Computed values

gaseous WH2F3⁻, singlet, anion of: trifluorodihydridotungsten by ωB97X-D3(BJ) (remark: a ground state's spin is unsure) → widest angle at tungsten between W–F and W–H bonds 146 degrees, angle H-W-H 68 degrees